DFT-r2SCAN gives TbGa2 in P6/mmm, no. 191 a magnetic moment per atom of 2.03 μ_B/atom.

HISS predicts that a free-standing 2D crystal of Sb2STe2 in R-3m, no. 166 (thickness 1 layer) has an electron effective mass of 0.12 m0.

DFT-HSE06 predicts that the (11-20) CaMgAu2 surface in R-3m, no. 166 (9.3-Å-thick slab) (remark: doubtful: it includes the strain energy of another functional's geometry) has a surface energy σ of 0.82 J m-2.

HSEsol gives the (100) Mg3Hf2TiN6 surface in C2/m, no. 12 (13.2-Å-thick slab) a calculated electronic band gap of 1.99 eV.

HISS predicts that the (100) Na5GaGe2 surface in P2_1/m, no. 11 (11.1-Å-thick slab) (remark: doubtful: it includes the strain energy of another functional's geometry) has a surface energy σ of 0.36 J m-2.

DFT-r2SCAN gives the (100) SrNiAgGe surface in P4/nmm, no. 129 (7.9-Å-thick slab) (remark: doubtful: it includes the strain energy of another functional's geometry) a surface energy σ of 0.79 J m-2.

DFT-HSE06 gives a neutral Br-on-Cl antisite in a sheet of Bi2O2ClBr (-2% in-plane biaxial strain, 24-atom supercell) a valence band maximum below the vacuum level of 7.80 eV.

DFT-r2SCAN predicts that a neutral Ga vacancy defect (site 2 of 4) in Ga9NAs8 in P31m, no. 157 (36-atom supercell) has an average outward displacement of the defect's nearest neighbors of -0.299 Å and a maximum host-atom displacement Δr_max of 0.307 Å.

SevenNet-l3i5 (machine-learned potential) predicts that a neutral Br vacancy in Tl2PtCl5Br in I4mm (36-atom cell, from the pure elements) has a defect formation energy of 0.99 eV.

DFT (LDA) predicts that a neutral Ru vacancy in CaRuFeSi2 in I-4m2 (25-atom cell, from the pure elements) (remark: doubtful: it includes the strain energy of another functional's geometry) has a defect formation energy of 2.57 eV.

DFT-PBEsol predicts that the (001) surface of CrAsTe in P213 (6.3 Å film) has a maximum site-projected spin moment of 2.828 μB.

DFT-PBEsol gives Cs2AgCl7 in I4/mmm, no. 139 an electron effective mass of 0.42 m0.